DFT results

Crystal & Space group & Case & Functional & Remark & Result & experiment \\
\hline
KLiTe & P4/nmm & - & SCAN & doubtful: it includes the strain energy of another functional's geometry & ΔH$_{f}$ -1.23 eV atom⁻¹ & - \\
PdPtCd$_{4}$Zn$_{2}$ & Pmm2 & 2/2 superlattice & PET-MAD-S 1.6 (machine-learned potential) & - & volume 17.3 A^3/atom & - \\
CdMnO$_{2}$ & P3m1 & - & rSCAN & not the ground state & DOS near E$_{F}$ (about ±0.4 eV) 0.120 states/eV per atom; spin polarization near the Fermi level 61.37 %; largest atomic spin magnetic moment 4.353 μ_B & - \\
InAlAsBi & Pmm2 & - & PET-OMAD-S (machine-learned potential) & - & polycrystalline shear modulus in the Voigt-Reuss-Hill approximation 19.38 GPa; isotropic Young's modulus in the Voigt–Reuss–Hill (VRH) scheme 51.13 GPa; maximum phonon frequency at Γ (simulation cell) 305.2 cm⁻¹ & - \\
YTaGe2 & Pmc21 & - & MACE-MPA-0 (machine-learned potential) & - & incompressibility 131 GPa & - \\
InBr & Cmcm & - & PET-OMat-S+D3(BJ) (machine-learned potential) & - & ΔH$_{f}$ -0.87 eV atom⁻¹ & formation enthalpy -173.8 kJ/mol (298 K) \\
HfTiN$_{2}$ & P$\bar{3}$m1 & - & r²SCAN & doubtful: it includes the strain energy of another functional's geometry & ΔH$_{f}$ -1.66 eV atom⁻¹ & - \\
CdZnTe$_{2}$ & P3m1 & - & GGA-PBE & - & calculated band gap E$_{g}$ 0.84 eV & - \\
K$_{2}$TeCl$_{6}$ & Fm$\bar{3}$m & - & HSE & - & calculated band gap E$_{g}$ 3.06 eV & - \\
CsSnBrICl & P4/mmm & 2/2 superlattice & PET-OMAD-S (machine-learned potential) & - & volume 39.4 A^3/atom & - \\
ZrWN$_{2}$ & P$\bar{3}$m1 & 1/1 superlattice & r²SCAN & - & DOS near E$_{F}$ (about ±0.4 eV) 0.310 states/eV per atom & - \\
vacancy-ordered double perovskite Cs$_{2}$WCl$_{6}$ & - & - & GGA-PBE & doubtful & DOS near E$_{F}$ (about ±0.4 eV) 0.822 states/eV per atom & - \\